When an O atom (bonded to 2 Ga and 1 Zn; 2.90 Å from the defect) at an O vacancy (charge +2; the missing O was bonded to 1 In, 1 Ga and 2 Zn; nearest metals In at 2.2 Å, Ga at 2.4 Å, Zn at 2.4 Å, Zn at 2.5 Å and In at 3.6 Å) in non-crystalline InGaZnO<sub>4</sub> formed by cooling at 270 kelvin per picosecond is calculated with LAK on r2SCAN geometries (remark: such values missed their lab check; a learned potential made the glass), the ¹⁷O C_Q is 4.78 MHz.